{"formula": "interstitial O in a stack of amorphous Al2O3 between Mo(110) electrodes with 6.2 more O per nm²", "case": "1.1 Å from the electrode's outer plane at interface 2, 8.9×10¹³ per cm²", "xc": "HSE06", "remark": "one site in one model", "number of Bader electrons that the electrode gains from the defect": -1.07, "Bader charge of the O atom [e]": -1.36}
{"formula": "Ti_Si substitution in the Ru(0001)/amorphous SiO2/Ru(0001) sandwich containing 1.1 extra O per nm²", "case": "2.6 Å from the outer electrode plane, interface 1, nearest neighbours 4 O, 10.5×10¹³ per cm²", "xc": "r2SCAN", "remark": "one site in one model", "number of Bader electrons that the electrode gains from the defect": 0.01, "length of the Ti atom's shortest bond, to O [Å]": 1.77, "Bader charge of the Ti atom [e]": 2.24}